DFT-r2SCAN gives the indium aluminum phosphide In₅AlP₆ in P4̄m2, tetragonal (remark: doubtful) a lattice thermal conductivity parallel to c (300 K) of 22.76 W/mK. DFT-r2SCAN predicts that the indium aluminum nitride InAl₄N₅ in R3m, rhombohedral (remark: doubtful: the k-mesh, or the interpolation on it, may be too coarse) has a lattice thermal conductivity parallel to c (300 K) of 25.83 W/mK. DFT-r2SCAN predicts that CdAl₂GeN₄ in I4̄2m, tetragonal (remark: doubtful: two programs disagree under PBEsol) has a lattice thermal conductivity parallel to c (300 K) of 49.16 W/mK. DFT-r2SCAN predicts that CuIn₂AsTe₂ in I4̄m2, tetragonal (remark: doubtful) has a lattice thermal conductivity parallel to c (300 K) of 6.771 W/mK. DFT-r2SCAN predicts that the bismuth gallium oxide BiGaO₃ in R3c, rhombohedral (remark: doubtful) has a lattice thermal conductivity parallel to c (300 K) of 4.681 W/mK. DFT-PBEsol predicts that the gallium tin oxide GaSnO₃ in P3̄1m, trigonal (remark: doubtful) has a lattice thermal conductivity parallel to c (300 K) of 14.63 W/mK. DFT-PBEsol gives the indium aluminum nitride InAlN₂ in P3m1, trigonal (remark: doubtful: two programs disagree under PBEsol) a lattice thermal conductivity parallel to c (300 K) of 74.50 W/mK. DFT-PBEsol gives the mercury zinc selenide Hg₂Zn₃Se₅ in R3m, rhombohedral (remark: doubtful) a lattice thermal conductivity parallel to c (300 K) of 0.376 W/mK. rVV10 gives the hafnium sulfide HfS₂ in R3̄m, rhombohedral (remark: doubtful) a lattice thermal conductivity parallel to c (300 K) of 2.453 W/mK. DFT-r2SCAN gives Zn7S5Te2 in R3m (remark: doubtful) a lattice thermal conductivity parallel to c (300 K) of 6.683 W/mK. DFT-PBEsol predicts that the magnesium cadmium phosphide Mg₂CdP₂ in P3m1, trigonal (remark: doubtful: two programs disagree under PBEsol) has a lattice thermal conductivity parallel to c (300 K) of 1.789 W/mK. DFT-r2SCAN predicts that BeAl₂SiN₄ in I4̄2m, tetragonal (remark: doubtful: two programs disagree under PBEsol) has a lattice thermal conductivity parallel to c (300 K) of 115.7 W/mK.